Computed values

Formula; Functional; Remark; Electron barrier [eV]; Hole barrier [eV]
Im-3m Cr(110) on Ia-3 Pr2O3(110); r²SCAN+rVV10 with HSE06 band edges; "this method failed a lab check: a barrier's change between two metals on one substrate; 4f levels left out"; 1.27; 3.77
Fm-3m Pd(110) on P31c Si3N4(10-10); r²SCAN+rVV10 with HSE06 band edges; this method failed a lab check: a barrier's change between two metals on one substrate; 4.46; 1.68